{"compound": "Sc2S2Te", "space_group": "Immm, #71", "system": "(010)-oriented surface, 7.6 Å film", "method": "r²SCAN+SOC", "remark": "doubtful: it includes the strain energy of another functional's geometry", "E_surf [J/m^2]": 0.43}
{"compound": "Zr3Au3Cu2", "space_group": "P-62m, #189", "system": "(10-10)-oriented surface, 11.9 Å film", "method": "DFT-HSE06", "remark": "doubtful: it includes the strain energy of another functional's geometry", "E_surf [J/m^2]": 1.56}